Within r2SCAN, Au2ThGe2 [I4/mmm] is found to have a unscreened plasma energy of free electrons of 4.04 eV, a least unscreened plasma energy over polarisations of 3.53 eV, a lowest plasmon of 13.44 eV, a sunlight absorbed by an opaque piece of 42 %, a daylight through a 10 nm film of 19 % and a width of hyperbolic range of 0.00 eV.
In2Mg5Ca [Immm] was studied in r2SCAN, where its unscreened plasma energy of free electrons equals 4.77 eV, its least unscreened plasma energy over polarisations equals 3.43 eV, its lowest plasmon equals 11.07 eV, its plasmonic quality −ε1/ε2 at 633 nm equals 0.52, its sunlight absorbed by an opaque piece equals 28 % and its daylight through a 10 nm film equals 15 %.
Within r2SCAN, Li6Au5Zn [C2/m] is found to have a unscreened plasma energy of free electrons of 6.84 eV, a least unscreened plasma energy over polarisations of 6.08 eV, a lowest plasmon of 7.67 eV, a plasmonic quality −ε1/ε2 at 633 nm of 2.1, a sunlight absorbed by an opaque piece of 18 % and a daylight through a 10 nm film of 36 %.
Pt2RuLa3 [P4/mmm] was studied in r2SCAN, where its unscreened plasma energy of free electrons equals 4.13 eV, its least unscreened plasma energy over polarisations equals 3.80 eV, its lowest plasmon equals 11.30 eV, its sunlight absorbed by an opaque piece equals 43 %, its daylight through a 10 nm film equals 21 % and its width of hyperbolic range equals 0.00 eV.
Within r2SCAN+rVV10, Y5La3Se8 [R-3m] is found to have a unscreened plasma energy of free electrons of 5.44 eV, a least unscreened plasma energy over polarisations of 5.35 eV, a lowest plasmon of 2.71 eV, a width of clear window above plasmon of 0.00 eV, a plasmonic quality −ε1/ε2 at 633 nm of 1.2 and a sunlight absorbed by an opaque piece of 35 %.
RuMg2La [Pnma] was studied in r2SCAN, where its unscreened plasma energy of free electrons equals 2.67 eV, its least unscreened plasma energy over polarisations equals 2.46 eV, its lowest plasmon equals 10.34 eV, its sunlight absorbed by an opaque piece equals 46 %, its daylight through a 10 nm film equals 22 % and its width of hyperbolic range equals 0.00 eV.
SrPd4SnAs2 [P4/mmm] was studied in r2SCAN, where its unscreened plasma energy of free electrons equals 4.59 eV, its least unscreened plasma energy over polarisations equals 3.85 eV, its lowest plasmon equals 13.36 eV, its plasmonic quality −ε1/ε2 at 633 nm equals 0.46, its sunlight absorbed by an opaque piece equals 42 % and its daylight through a 10 nm film equals 42 %.
La2Li2Ge3 [Cmcm] was studied in r2SCAN, where its unscreened plasma energy of free electrons equals 1.71 eV, its least unscreened plasma energy over polarisations equals 1.16 eV, its lowest plasmon equals 13.48 eV, its sunlight absorbed by an opaque piece equals 54 %, its daylight through a 10 nm film equals 25 % and its width of hyperbolic range equals 0.00 eV.
Within r2SCAN, Ta2RhC [R-3m] is found to have a unscreened plasma energy of free electrons of 4.64 eV, a least unscreened plasma energy over polarisations of 2.78 eV, a lowest plasmon of 23.02 eV, a sunlight absorbed by an opaque piece of 39 %, a daylight through a 10 nm film of 21 % and a width of hyperbolic range of 0.00 eV.
Within r2SCAN, ZnRhTa [P6_3/mmc] is found to have a unscreened plasma energy of free electrons of 5.82 eV, a least unscreened plasma energy over polarisations of 5.09 eV, a lowest plasmon of 17.63 eV, a plasmonic quality −ε1/ε2 at 633 nm of 0.03, a sunlight absorbed by an opaque piece of 38 % and a daylight through a 10 nm film of 18 %.
Within r2SCAN, Al4AuRu3 [Pmmm] is found to have a unscreened plasma energy of free electrons of 5.06 eV, a least unscreened plasma energy over polarisations of 4.21 eV, a lowest plasmon of 22.57 eV, a sunlight absorbed by an opaque piece of 48 %, a daylight through a 10 nm film of 27 % and a width of hyperbolic range of 0.00 eV.
Within r2SCAN, Ru2LaGeP [I4mm] is found to have a unscreened plasma energy of free electrons of 3.94 eV, a least unscreened plasma energy over polarisations of 3.15 eV, a lowest plasmon of 15.85 eV, a sunlight absorbed by an opaque piece of 52 %, a daylight through a 10 nm film of 27 % and a width of hyperbolic range of 0.00 eV.
Within r2SCAN, Au5Ag2Sr4 [P2/m] is found to have a unscreened plasma energy of free electrons of 3.96 eV, a least unscreened plasma energy over polarisations of 3.63 eV, a lowest plasmon of 8.05 eV, a plasmonic quality −ε1/ε2 at 633 nm of 0.29, a sunlight absorbed by an opaque piece of 43 % and a daylight through a 10 nm film of 37 %.
InRuLa3 [P2_1/m] was studied in r2SCAN, where its unscreened plasma energy of free electrons equals 2.37 eV, its least unscreened plasma energy over polarisations equals 2.05 eV, its lowest plasmon equals 11.48 eV, its sunlight absorbed by an opaque piece equals 43 %, its daylight through a 10 nm film equals 21 % and its width of hyperbolic range equals 0.00 eV.
Within r2SCAN, In4Mg3 [I4/mmm] is found to have a unscreened plasma energy of free electrons of 8.00 eV, a least unscreened plasma energy over polarisations of 7.26 eV, a lowest plasmon of 11.28 eV, a plasmonic quality −ε1/ε2 at 633 nm of 2.0, a sunlight absorbed by an opaque piece of 13 % and a daylight through a 10 nm film of 15 %.
Mn2SbAs [P-6m2] was studied in r2SCAN, where its unscreened plasma energy of free electrons equals 4.73 eV, its least unscreened plasma energy over polarisations equals 4.63 eV, its lowest plasmon equals 17.07 eV, its plasmonic quality −ε1/ε2 at 633 nm equals 0.43, its sunlight absorbed by an opaque piece equals 38 % and its daylight through a 10 nm film equals 35 %.
BiGa4In [F-43m] was studied in r2SCAN, where its unscreened plasma energy of free electrons equals 9.62 eV, its lowest plasmon equals 12.90 eV, its plasmonic quality −ε1/ε2 at 633 nm equals 2.6, its sunlight absorbed by an opaque piece equals 10 %, its daylight through a 10 nm film equals 10 % and its mean interband ε2 from 800 to 2500 nm equals 97.
Within r2SCAN, Mn2NbTa [Fm-3m] is found to have a unscreened plasma energy of free electrons of 4.87 eV, a lowest plasmon of 11.03 eV, a sunlight absorbed by an opaque piece of 42 %, a daylight through a 10 nm film of 9 % and a mean interband ε2 from 800 to 2500 nm of 13.
Al4Au8Ca [I4/mmm] was studied in r2SCAN, where its unscreened plasma energy of free electrons equals 5.52 eV, its least unscreened plasma energy over polarisations equals 5.40 eV, its lowest plasmon equals 12.72 eV, its plasmonic quality −ε1/ε2 at 633 nm equals 1.1, its sunlight absorbed by an opaque piece equals 26 % and its daylight through a 10 nm film equals 29 %.
NiPdB [P21/m] was studied in r2SCAN, where its unscreened plasma energy of free electrons equals 5.02 eV, its least unscreened plasma energy over polarisations equals 4.32 eV, its lowest plasmon equals 21.15 eV, its plasmonic quality −ε1/ε2 at 633 nm equals 0.08, its sunlight absorbed by an opaque piece equals 40 % and its daylight through a 10 nm film equals 23 %.
Within r2SCAN, Ga2Zn4Ti3 [C2/m] is found to have a unscreened plasma energy of free electrons of 3.20 eV, a least unscreened plasma energy over polarisations of 2.31 eV, a lowest plasmon of 15.52 eV, a sunlight absorbed by an opaque piece of 49 %, a daylight through a 10 nm film of 33 % and a width of hyperbolic range of 0.00 eV.
Within r2SCAN, Zn4Au2Sr [P4_2/mnm] is found to have a unscreened plasma energy of free electrons of 5.48 eV, a least unscreened plasma energy over polarisations of 5.34 eV, a lowest plasmon of 10.42 eV, a plasmonic quality −ε1/ε2 at 633 nm of 0.55, a sunlight absorbed by an opaque piece of 30 % and a daylight through a 10 nm film of 22 %.
Within r2SCAN+rVV10, BiCdSb [P-1] is found to have a unscreened plasma energy of free electrons of 4.45 eV, a least unscreened plasma energy over polarisations of 2.38 eV, a lowest plasmon of 11.78 eV, a plasmonic quality −ε1/ε2 at 633 nm of 0.14, a sunlight absorbed by an opaque piece of 35 % and a daylight through a 10 nm film of 14 %.
RhRu5 [Amm2] was studied in r2SCAN, where its unscreened plasma energy of free electrons equals 7.08 eV, its least unscreened plasma energy over polarisations equals 5.97 eV, its lowest plasmon equals 10.56 eV, its plasmonic quality −ε1/ε2 at 633 nm equals 0.01, its sunlight absorbed by an opaque piece equals 26 % and its daylight through a 10 nm film equals 6 %.